Computed values

[DFT (PBEsol)] anatase-type ZrO2, -2.25% strain along the [001] axis, no transverse cell relaxation: mean distance to the nearest neighbour = 2.057 Å, shortest distance from Zr to its first shell of neighbours = 2.057 Å, longest distance from Zr to its first shell of neighbours = 2.124 Å
[DFT (PBEsol)] Ni2PdFe3 (space group C2/m), +2% (001) biaxial strain: lattice constant a = 10.93 Å, lattice constant b = 2.638 Å, lattice constant c = 5.124 Å, density = 9.089 g/cm³, mean distance to the nearest neighbour = 2.476 Å, shortest distance from Pd to its first shell of neighbours = 2.562 Å
[DFT (PBE)] RuZrPBr (space group Pmm2): volume = 23 Å³/atom
[DFT (PBE)] NbHf3Se8 (space group Pm-3m), at a pressure of 4.5 GPa: density of states within about 0.4 eV of the Fermi level = 0.601 states/eV per atom
[DFT-LDA] HgMn2S3 (space group Imm2), spin-unpolarized: theoretical band gap = 0.0 eV
[MACE-MPA-0 (machine-learned potential)] MoVTaO8 (space group Cm), -1.5% (010) biaxial strain: volume = 14 Å³/atom
[DFT (PBEsol)] Al2CTe (space group R3m), applied [1-100]–[0001] shear of +3% (remark: without LO-TO splitting): highest zone-center phonon frequency = 684 cm-1
[r2SCAN+SOC] Ga2Sn2Te5 (space group P-3m1), with the lattice vectors of Ge2Ga2Te5: theoretical band gap = 0.0 eV
[DFT (PBEsol)] TaNbCN (space group Pm), -3% uniaxial strain along [100]: density of states within about 0.2 eV of the Fermi level = 0.596 states/eV per atom, energy relative to the unstrained cell = 5.841 meV/atom, uniaxial stress, positive in tension = -4.295 GPa
[WC] AgSbTeSe (space group R3m) (remark: doubtful): density of states within about 0.2 eV of the Fermi level = 0.150 states/eV per atom
[DFT (PBE)] ReWS6 (space group P4/m) (remark: doubtful: it includes the strain energy of another functional's geometry): formation energy = -0.1 eV/atom
[DFT (PBE)] TaSiCSn (space group Pmm2), -2.4% (001) biaxial strain: volume = 17 Å³/atom